Calculated properties

Calculations on Gd2CCl (11-20) [R-3m, rhombohedral] (thickness t = 3.6 Å) with HSE yield a work function of 3.04 eV. With AM05, we obtain for Pb2Pt (100) [I4/mcm, tetragonal] (thickness t = 10.5 Å) a work function of 3.57 eV. Calculations on Au2PdLa3Mg3 (10-10) [P-62m, hexagonal] (thickness t = 13.4 Å) with HSE yield a work function of 2.86 eV. With HISS+SOC, we obtain for MoVTaC2 (11-20) [R3m, rhombohedral] (thickness t = 4.5 Å) a work function of 3.75 eV. Calculations on MoTi4C4 (001) [I4/m, tetragonal] (thickness t = 8.6 Å) with HSE yield a work function of 3.99 eV. Calculations on the (11-20) surface of SrNiAl2 [R3m] (6.3 Å film) with HSE yield a work function of 3.32 eV. With r²SCAN, we obtain for AgPd2Ca2 (100) [Immm, orthorhombic] (thickness t = 6.7 Å) a work function of 3.45 eV. With HSE, we obtain for a (100) film of Bi3La (~9 Å thick ({110} of the parent tetragonal lattice), outermost Bi replaced by Pb) a work function of 3.47 eV.